Computed values

When AuZn2AlTe4 (I-42m) is calculated with HISS, the elastic stiffness c13 is 44.34 GPa, the elastic stiffness c33 is 76.62 GPa, the elastic stiffness c44 is 33.74 GPa, the polycrystalline Poisson's ratio ν (Hill average) is 0.301, the polycrystalline longitudinal sound velocity is 3.787 km s⁻¹ and the speed of sound (shear waves, polycrystal) is 2.022 km s⁻¹.
When Cd2InN (R-3m) is calculated with GGA-PBEsol, the elastic stiffness c13 is 48.63 GPa, the elastic stiffness c33 is 98.16 GPa, the elastic stiffness c44 is 26.91 GPa, the Drude plasma energy ħω_p averaged over directions is 5.110 eV, the bare in-plane plasma frequency ω<sub>p</sub>,ab is 5.588 eV and the ρ × λ (directional average) is 14.76 10⁻¹⁶ Ω m².
We ran optB88-vdW on AlAsGeSe (No. 156) and found that its elastic stiffness c13 is 14.43 GPa, its elastic stiffness c33 is 30.30 GPa, its elastic stiffness c44 is 10.26 GPa and its polycrystalline Poisson's ratio ν (Hill average) is 0.245.
When MoRuV<sub>2</sub> (No. 123) is calculated with GGA-PBEsol, the elastic stiffness c13 is 162.3 GPa, the elastic stiffness c33 is 470.2 GPa, the elastic stiffness c44 is 97.95 GPa, the polycrystalline Poisson's ratio ν (Hill average) is 0.304, the polycrystalline longitudinal sound velocity is 6.782 km s⁻¹ and the speed of sound (shear waves, polycrystal) is 3.602 km s⁻¹.
When MgCd2ZnTe4 (R3m) is calculated with GGA-PBEsol, the elastic stiffness c13 is 27.85 GPa, the elastic stiffness c33 is 70.52 GPa, the elastic stiffness c44 is 12.63 GPa, the polycrystalline Poisson's ratio ν (Hill average) is 0.340, the polycrystalline longitudinal sound velocity is 3.398 km s⁻¹ and the speed of sound (shear waves, polycrystal) is 1.671 km s⁻¹.
When BeHg<sub>2</sub>Se<sub>5</sub>Zn<sub>2</sub> (No. 119) is calculated with GGA-PBEsol, the elastic stiffness c13 is 52.17 GPa, the elastic stiffness c33 is 86.21 GPa, the elastic stiffness c44 is 31.95 GPa, the polycrystalline Poisson's ratio ν (Hill average) is 0.329, the polycrystalline longitudinal sound velocity is 3.749 km s⁻¹ and the speed of sound (shear waves, polycrystal) is 1.892 km s⁻¹.
We ran GGA-PBEsol on rubidium tantalate (RbTaO<sub>3</sub>) (No. 148) and found that its elastic stiffness c13 is 30.28 GPa, its elastic stiffness c33 is 75.32 GPa, its elastic stiffness c44 is 23.12 GPa, its polycrystalline Poisson's ratio ν (Hill average) is 0.303, its polycrystalline longitudinal sound velocity is 4.291 km s⁻¹ and its speed of sound (shear waves, polycrystal) is 2.282 km s⁻¹.
When strontium gallium sulfide (SrGa<sub>2</sub>S<sub>4</sub>) (No. 97) is calculated with GGA-PBEsol, the elastic stiffness c13 is 18.96 GPa, the elastic stiffness c33 is 116.7 GPa, the elastic stiffness c44 is 23.03 GPa, the polycrystalline Poisson's ratio ν (Hill average) is 0.243, the polycrystalline longitudinal sound velocity is 4.381 km s⁻¹ and the speed of sound (shear waves, polycrystal) is 2.554 km s⁻¹.
When Cs<sub>2</sub>O<sub>8</sub>PbSe<sub>2</sub> (No. 166) is calculated with GGA-PBEsol, the elastic stiffness c13 is 19.65 GPa, the elastic stiffness c33 is 47.23 GPa, the elastic stiffness c44 is 17.40 GPa, the polycrystalline Poisson's ratio ν (Hill average) is 0.316, the polycrystalline longitudinal sound velocity is 3.052 km s⁻¹ and the speed of sound (shear waves, polycrystal) is 1.582 km s⁻¹.
We ran LDA on Al<sub>2</sub>AsCuTe<sub>2</sub> (No. 119) and found that its elastic stiffness c13 is 54.40 GPa, its elastic stiffness c33 is 93.93 GPa, its elastic stiffness c44 is 38.97 GPa, its polycrystalline Poisson's ratio ν (Hill average) is 0.307, its polycrystalline longitudinal sound velocity is 4.672 km s⁻¹ and its speed of sound (shear waves, polycrystal) is 2.464 km s⁻¹.
When Cs2TiBr5I (I4mm) is calculated with GGA-PBEsol, the elastic stiffness c13 is 8.26 GPa, the elastic stiffness c33 is 15.79 GPa, the elastic stiffness c44 is 7.70 GPa, the polycrystalline Poisson's ratio ν (Hill average) is 0.271, the polycrystalline longitudinal sound velocity is 2.066 km s⁻¹ and the speed of sound (shear waves, polycrystal) is 1.159 km s⁻¹.
When MnNb<sub>2</sub>Rh<sub>3</sub> (No. 123) is calculated with GGA-PBEsol (remark: not the ground state), the elastic stiffness c13 is 194.3 GPa, the elastic stiffness c33 is 325.7 GPa, the elastic stiffness c44 is 117.7 GPa, the largest single-site spin moment (m<sub>max</sub>) is 3.409 μB, the polycrystalline Poisson's ratio ν (Hill average) is 0.330 and the polycrystalline longitudinal sound velocity is 5.661 km s⁻¹.
When CuLaYZn (No. 99) is calculated with HSE06, the elastic stiffness c13 is 42.21 GPa, the elastic stiffness c33 is 82.47 GPa, the elastic stiffness c44 is 27.96 GPa, the polycrystalline Poisson's ratio ν (Hill average) is 0.289, the polycrystalline longitudinal sound velocity is 3.847 km s⁻¹ and the speed of sound (shear waves, polycrystal) is 2.097 km s⁻¹.
We ran GGA-PBEsol on Co<sub>4</sub>Ir (No. 166) and found that its elastic stiffness c13 is 123.6 GPa, its elastic stiffness c33 is 450.7 GPa, its elastic stiffness c44 is 109.3 GPa, its largest single-site spin moment (m<sub>max</sub>) is 1.734 μB, its polycrystalline Poisson's ratio ν (Hill average) is 0.276 and its polycrystalline longitudinal sound velocity is 5.811 km s⁻¹.
When AlTiZn (No. 187) is calculated with HSE06, the elastic stiffness c13 is 56.00 GPa, the elastic stiffness c33 is 224.5 GPa, the elastic stiffness c44 is 98.32 GPa, the polycrystalline Poisson's ratio ν (Hill average) is 0.198, the polycrystalline longitudinal sound velocity is 6.853 km s⁻¹ and the speed of sound (shear waves, polycrystal) is 4.207 km s⁻¹.
We ran BEEF-vdW on NaGaSe2 (P-3m1) and found that its elastic stiffness c13 is 16.93 GPa, its elastic stiffness c33 is 79.75 GPa, its elastic stiffness c44 is 17.57 GPa, its polycrystalline Poisson's ratio ν (Hill average) is 0.310, its polycrystalline longitudinal sound velocity is 3.821 km s⁻¹ and its speed of sound (shear waves, polycrystal) is 2.005 km s⁻¹.
When Au2NiGa (P4/mmm) is calculated with GGA-PBEsol, the elastic stiffness c13 is 159.5 GPa, the elastic stiffness c33 is 188.3 GPa, the elastic stiffness c44 is 61.49 GPa, the polycrystalline Poisson's ratio ν (Hill average) is 0.402, the polycrystalline longitudinal sound velocity is 3.825 km s⁻¹ and the speed of sound (shear waves, polycrystal) is 1.546 km s⁻¹.
When Ca<sub>4</sub>CdTe<sub>5</sub> (No. 139) is calculated with GGA-PBEsol, the elastic stiffness c13 is 17.89 GPa, the elastic stiffness c33 is 91.67 GPa, the elastic stiffness c44 is 17.80 GPa, the polycrystalline Poisson's ratio ν (Hill average) is 0.257, the polycrystalline longitudinal sound velocity is 3.893 km s⁻¹ and the speed of sound (shear waves, polycrystal) is 2.227 km s⁻¹.
We ran optB88-vdW on BeS<sub>2</sub>Zn (No. 115) and found that its elastic stiffness c13 is 62.61 GPa, its elastic stiffness c33 is 128.7 GPa, its elastic stiffness c44 is 58.77 GPa, its polycrystalline Poisson's ratio ν (Hill average) is 0.267, its polycrystalline longitudinal sound velocity is 6.531 km s⁻¹ and its speed of sound (shear waves, polycrystal) is 3.682 km s⁻¹.
We ran GGA-PBEsol on Ni<sub>2</sub>Pt<sub>7</sub> (No. 162) and found that its elastic stiffness c13 is 192.9 GPa, its elastic stiffness c33 is 407.6 GPa, its elastic stiffness c44 is 78.45 GPa, its largest single-site spin moment (m<sub>max</sub>) is 0.873 μB, its polycrystalline Poisson's ratio ν (Hill average) is 0.348 and its polycrystalline longitudinal sound velocity is 4.505 km s⁻¹.
When Ag<sub>3</sub>As<sub>6</sub>C<sub>6</sub>Co (No. 162) is calculated with GGA-PBEsol (remark: doubtful: the cell is unstable against strain in DFT), the elastic stiffness c13 is 22.42 GPa, the elastic stiffness c33 is 60.56 GPa and the elastic stiffness c44 is -42.40 GPa.
When ordered RuGa<sub>0.5</sub>Al<sub>0.5</sub> (No. 123) is calculated with GGA-PBEsol, the elastic stiffness c13 is 169.5 GPa, the elastic stiffness c33 is 335.8 GPa, the elastic stiffness c44 is 134.8 GPa, the Drude plasma energy ħω_p averaged over directions is 7.338 eV, the bare in-plane plasma frequency ω<sub>p</sub>,ab is 7.374 eV and the Drude ħω_p (c-axis component) is 7.266 eV.
We ran HISS on Cl<sub>4</sub>Fr<sub>2</sub>Pb (No. 139) and found that its elastic stiffness c13 is 8.75 GPa, its elastic stiffness c33 is 33.11 GPa, its elastic stiffness c44 is 4.52 GPa, its polycrystalline Poisson's ratio ν (Hill average) is 0.321, its polycrystalline longitudinal sound velocity is 2.413 km s⁻¹ and its speed of sound (shear waves, polycrystal) is 1.239 km s⁻¹.
When Ba<sub>2</sub>CaTe<sub>3</sub> (No. 164) is calculated with GGA-PBEsol, the elastic stiffness c13 is 26.16 GPa, the elastic stiffness c33 is 53.00 GPa, the elastic stiffness c44 is 27.97 GPa, the polycrystalline Poisson's ratio ν (Hill average) is 0.265, the polycrystalline longitudinal sound velocity is 3.447 km s⁻¹ and the speed of sound (shear waves, polycrystal) is 1.950 km s⁻¹.
When CCuNb<sub>2</sub> (No. 166) is calculated with HSE06, the elastic stiffness c13 is 114.6 GPa, the elastic stiffness c33 is 212.4 GPa, the elastic stiffness c44 is 98.04 GPa, the polycrystalline Poisson's ratio ν (Hill average) is 0.265, the polycrystalline longitudinal sound velocity is 6.152 km s⁻¹ and the speed of sound (shear waves, polycrystal) is 3.478 km s⁻¹.
We ran LDA on AlBrHgS (No. 156) and found that its elastic stiffness c13 is 9.42 GPa, its elastic stiffness c33 is 35.04 GPa, its elastic stiffness c44 is 6.14 GPa and its polycrystalline Poisson's ratio ν (Hill average) is 0.287.
When Ag<sub>2</sub>CaSe<sub>2</sub> (No. 164) is calculated with GGA-PBEsol, the elastic stiffness c13 is 42.51 GPa, the elastic stiffness c33 is 89.62 GPa, the elastic stiffness c44 is 25.61 GPa, the polycrystalline Poisson's ratio ν (Hill average) is 0.324, the polycrystalline longitudinal sound velocity is 3.876 km s⁻¹ and the speed of sound (shear waves, polycrystal) is 1.977 km s⁻¹.
When AgAuSr (No. 187) is calculated with GGA-PBEsol, the elastic stiffness c13 is 32.23 GPa, the elastic stiffness c33 is 47.87 GPa, the elastic stiffness c44 is 21.30 GPa, the Drude plasma energy ħω_p averaged over directions is 5.038 eV, the bare in-plane plasma frequency ω<sub>p</sub>,ab is 5.503 eV and the Drude ħω_p (c-axis component) is 3.945 eV.
We ran GGA-PBEsol on GaNSr<sub>2</sub>Ti (No. 123) and found that its elastic stiffness c13 is 31.57 GPa, its elastic stiffness c33 is 217.3 GPa, its elastic stiffness c44 is 45.25 GPa, its largest single-site spin moment (m<sub>max</sub>) is 0.577 μB, its Drude plasma energy ħω_p averaged over directions is 2.553 eV and its bare in-plane plasma frequency ω<sub>p</sub>,ab is 1.818 eV.
We ran GGA-PBEsol on Cu<sub>2</sub>NiPt (No. 123) and found that its elastic stiffness c13 is 184.1 GPa, its elastic stiffness c33 is 261.6 GPa, its elastic stiffness c44 is 102.8 GPa, its polycrystalline Poisson's ratio ν (Hill average) is 0.352, its polycrystalline longitudinal sound velocity is 4.824 km s⁻¹ and its speed of sound (shear waves, polycrystal) is 2.302 km s⁻¹.
When Zn4SSeTe2 (P-42m) is calculated with GGA-PBEsol, the elastic stiffness c13 is 47.31 GPa, the elastic stiffness c33 is 81.11 GPa, the elastic stiffness c44 is 35.53 GPa, the polycrystalline Poisson's ratio ν (Hill average) is 0.302, the polycrystalline longitudinal sound velocity is 4.198 km s⁻¹ and the speed of sound (shear waves, polycrystal) is 2.235 km s⁻¹.
We ran GGA-PBEsol on AsLiSr (No. 194) and found that its elastic stiffness c13 is 22.89 GPa, its elastic stiffness c33 is 64.51 GPa, its elastic stiffness c44 is 37.27 GPa, its polycrystalline Poisson's ratio ν (Hill average) is 0.173, its polycrystalline longitudinal sound velocity is 4.716 km s⁻¹ and its speed of sound (shear waves, polycrystal) is 2.964 km s⁻¹.